With PBEsol (partly with r2SCAN force constants) + T-matrix and Boltzmann transport, we obtain for interstitial Fe in alpha-Al2O3 (R-3c) (charge +3, 1 unpaired electron, no free-carrier scattering, 1e20 defects/cm³) (remark: the same calculation in r2SCAN missed its lab check on dopants that give free carriers; the defect's scattering is probably a little low; leaves out scattering by the defect's spin or reorientation; sensitive to a small gap between the defect's levels) a κ_lat perpendicular to c at 300 K of 26.2 W/mK and a c-axis lattice thermal conductivity κ_L at 300 K of 26.5 W/mK.
With DD-PBE0 on HSE06 geometries, we obtain for Fe on Ga's site next to S on N's site in wurtzite GaN (P63mc) (charge +1, spin 5/2, about C3v symmetry, nucleus: Ga with 3 N at 1.91 Å and 1 S at 2.26 Å, 3.75 Å from the atom with the most spin, mean of 3 alike) (remark: the isotropic part lacks core polarization) an isotropic hyperfine parameter a(⁶⁹Ga) of -2.21 MHz and a b(⁶⁹Ga) (axial hf term, A∥ = a + 2b) of 0.64 MHz.
With r2SCAN with HSE06 band edges, we obtain for an Ag dopant on an Al site in rhombohedral LaAlO3 (R-3c) (in the growth that favours it most, with chemical potentials relative to the elements of 0 eV for Ag and -7.22 eV for Al) (remark: not checked against measurements) a formation energy at the VBM for charge state +2 of 0.40 eV, a formation energy at the VBM for charge state +1 of 1.68 eV, a formation energy at the VBM for charge state 0 of 3.22 eV, a formation energy at the VBM for charge state -1 of 5.84 eV, a formation energy at the VBM for charge state -2 of 9.06 eV and an E_form (E_F at midgap) of 3.18 eV.
With HSE06, we obtain for W on Hf's site next to Zr on Hf's site in monoclinic HfO2 (P21/c) (charge 0, spin 1, about C1 symmetry, nucleus: Hf with 7 O at 2.04 to 2.25 Å, 3.42 Å from the atom with the most spin) (remark: hardly checked against measurements for such a metal; the isotropic part lacks core polarization) a smallest-magnitude principal value of the ¹⁷⁷Hf hyperfine tensor of 7.95 MHz, a ¹⁷⁷Hf HFC principal value A_ii (second largest in magnitude) of 8.41 MHz and a ¹⁷⁷Hf HFC principal value A_ii (greatest in magnitude) of 9.00 MHz.
With ωB97M-V//ωB97X-D3(BJ), we obtain for the gas-phase dissociative ionization e⁻ + Ti(SiH3)(NMe2)3 → Ti(NMe2)3⁺ + SiH3 + 2 e⁻ (remark: not checked against measurements) a 0 K thermochemical limit for the reaction of 8.15 eV.
With ωB97M-V//ωB97X-D3(BJ), we obtain for gaseous Co(tBu-dad)2 (name: bis(1,4-di-tert-butyl-1,4-diazabutadiene)cobalt) (remark: not checked against measurements; spin-contaminated) a vertical ionisation energy (VIE) of 5.74 eV, an adiabatic ionization energy of 5.41 eV, an EA (vertical) of 0.28 eV, an EA_ad of 0.68 eV and a vertical detachment energy (VDE) of the anion of 0.84 eV.
With r2SCAN on r2SCAN+rVV10 geometries, we obtain for a C atom (in a molecule with no bond to the surface; bonded to 3 H and N) of intact adsorbed MeNHNH2 on α-cristobalite SiO2(101) with 4.9 single silanols per nm² (coverage 0.61 per nm²) a C Bader charge (ground state) of 0.37 e, an atoms-in-molecules (AIM) charge on C with the core vacancy present and its charge counted of -0.77 e and a gain in QTAIM electron population of the adsorbate due to the core hole (exaggerates the charge transfer) of 0.08.
With HSE06-D3(BJ)//r2SCAN+rVV10, we obtain for the reaction O-H* + GaMe2(OiPr) → O-GaMe(OiPr)* + CH4 (first ligand exchange) on hydroxylated β-Ga2O3(010) surface (5.8 terminal OH nm⁻², 5.8 bridging OH nm⁻²) (1.37 nm² cell) (remark: not checked against measurements; other bonds change too) a pre-desorption reaction energy, from separated reactants to adsorbed products of -2.54 eV.
With r2SCAN+rVV10 on rev-vdW-DF2 geometries, we obtain for an ordered monolayer of the alcohol C10H5F17O (R-OH → RO* + ½ H2, R = 1H,1H,2H,2H-perfluorodecyl) on Cu(111) (clean surface) (remark: not checked against measurements; a small difference, which magnifies errors) an incremental reaction energy per added molecule (2.60 → 3.04 nm⁻², negative if exothermic) of -2.4 eV and an incremental reaction energy per added molecule (3.04 → 3.64 nm⁻², negative if exothermic) of -1.1 eV.
With PBEsol on HSE06 geometries, we obtain for a pair made of a Sn dopant on a Ge site and H in an interstitial position in zinc-blende Si0.5Ge0.5 (an ordered alloy, charge 0, spin 1/2, about C3v symmetry, nucleus: H with 1 Si at 1.56 Å, part of the defect, 4.41 Å from the atom with the most spin) (remark: this charge is never the stable one; sensitive to the k-mesh; rough, as it's sensitive to the k-mesh) an isotropic ¹H HFCC a_iso of 35.2 MHz and a ¹H dipolar hyperfine coupling T (A∥ = a_iso + 2T) of 0.09 MHz.
Calculations on Ti2AlN (P6_3/mmc) (MAX-phase structure, in tension along [2-1-10], other stresses relaxed) with r2SCAN yield a transverse strain ε_[0001] under an applied tensile strain of 15% of -3.6 % and a transverse strain ε_[0001] under an applied tensile strain of 17.5% of -4.1 %.
Calculations on the wet-chemical oxidation of silicon by an aqueous HF/H2O2 mixture as modeled at the Si-Si bond of the SiH(SiH3)F-SiH3 cluster (3 further explicit waters, etchant at 1 mol/L, its parts already together, multistep oxidation) with LC-ωPBE-D3(BJ)/SMD//B3LYP-D4 (remark: this method missed its lab check; a structure keeps a stray imaginary mode) yield a reactant-complex free energy at 25 °C, referenced to the free reactants of 19.1 kJ mol⁻¹.
Calculations on a free-standing (100) slab of polar orthorhombic (Pca21) Hf0.5Zr0.5O2 with 3 cation layers (polar axis c, Hf and Zr in alternate planes, bare) with r2SCAN+rVV10 (remark: not checked against measurements; it may have no barrier to the lower form; only metastable) yield a longitudinal surface stress along the 5.04 Å edge of the surface cell (negative if compressive) of -0.78 N/m, a surface stress component perpendicular to the 5.04 Å axis (positive in tension) of 0.04 N/m and a magnitude of the surface shear stress along the 5.04 Å cell edge of 4.06 N/m.
With r2SCAN, we obtain for a pair made of a N dopant on an O site and the Y vacancy in cubic Y2O3 (Ia-3) (charge -3, C1 symmetry, further mode above the host's phonon bands: the 2nd highest of 2, largest on an O with 3 Y as neighbours) a harmonic frequency of 648 1/cm.
With ωB97M-V/SMD//B3LYP-D4, we obtain for the aqueous cleavage of the Si-Sb bond of Si(OH)3-SbH2 (a cluster model of antimony-doped silicon) by F⁻ (3 further explicit waters, etchant at 1 mol/L, associative path) (remark: this method missed its lab check; no saddle was found, so a constrained structure stands in for it) an electronic energy of TS2 (Si-Sb bond cleavage) relative to the separated reactants of -61.2 kJ mol⁻¹.
Calculations on those unreacted Si-H bonds that were held in place (8 per cell) around the step SiH3Cl(g) → SiH3* + Cl* (at two bonded surface atoms (bare Si and bare Si)) on otherwise H-terminated Si(110) (1.3 nm² cell) with finite-field PBEsol (remark: not checked against measurements; each bond is taken as a local mode) yield a pre-reaction IR intensity summed over their stretching modes, with the field perpendicular to the surface of 59 km/mol.